Calculated properties

According to r²SCAN+rVV10, MnV₂ [I4/mmm, #139] (-1.5% biaxial strain in the (110) plane) has an average volume per atom of 11.9 Å^3/atom.